DFT results

According to PBE0@PBE, a 2D slab of 1T-HfSe$_{2}$ [P$\bar{3}$m1] (1L nanosheet) has an electron affinity χ of 4.26 eV.